Calculated properties

* orthorhombic Hf0.5Zr0.5O2 between W(001) electrodes with 6.0 more O per nm², W atom (bonded to 1 O at 2.29 Å and 11 W at 2.72 to 3.32 Å; 2.9 Å from the defect's centre; 1.4 Å into the electrode from the electrode's outer plane that the polarization points towards) at a W vacancy (in the electrode's outer plane that the polarization points towards) in a stack: r2SCAN ΔSCF (remark: atoms' shifts narrowly missed their lab check; one small model of the interface; the stack has a lower, rebuilt form; includes a wider rearrangement of the stack; atoms move off their sites) defect-induced shift in the W 4f binding energy of the same atom 0.37 eV